[PBEsol] CaYAg2Ga4 (space group Amm2), -1.5% uniaxial strain along [100]: computed bandgap = 0.00 eV
[HISS] C15 HfMo2: computed bandgap = 0.00 eV [expt.: HfMo2 (hP24 (Ni2Mn type), P63/mmc): band gap = 0 eV (a metal, no gap)]
[LDA] tetragonal FeCoPd6 (space group No. 123), at 7.5 gigapascals: computed bandgap = 0.00 eV
[HSE06] tetragonal CeGd2In3 (space group No. 123): computed bandgap = 0.00 eV
[M06-SX] tetragonal Ba2UCrO6 (space group No. 123), P4/mmm ordering, 67% unlike pairs: computed bandgap = 3.62 eV
[PBEsol] half-Heusler MgCuSb (space group F-43m), +3% biaxial strain in the (001) plane, other dimensions held: computed bandgap = 0.00 eV
[HSEsol] monoclinic Sc4SiGeTe2 (space group No. 10): computed bandgap = 0.00 eV
[HSE12s] Zr2Cu3AgSn4 (space group C222): computed bandgap = 0.00 eV
[HSE06] rhombohedral CsNa2P (space group No. 166): computed bandgap = 0.81 eV
[HSE06] hexagonal TmZnSn (space group No. 194): computed bandgap = 0.00 eV
[EV93] triclinic C6H22Br4N2Sn (space group No. 2), at 4 gigapascals: computed bandgap = 4.49 eV
[LDA] tetragonal MgBi2O6 (space group No. 113): computed bandgap = 0.00 eV [expt.: MgBi2O6 (P42/mnm): optical gap = 1.61 eV (diffuse reflectance)]
[r²SCAN] tetragonal SeO2Br2 (space group No. 123), fixed TeO2Br2 cell: computed bandgap = 0.00 eV
[PBE0-1/3] monoclinic Na2BaSrB2O6 (space group No. 12), C2/m ordering, 40% unlike pairs: computed bandgap = 7.10 eV
[HSE06] monoclinic silicon monoselenide (space group No. 12) (remark: doubtful): computed bandgap = 0.54 eV
[LDA] tetragonal Bi2RuFeO6 (space group No. 123), at 5 gigapascals: computed bandgap = 0.00 eV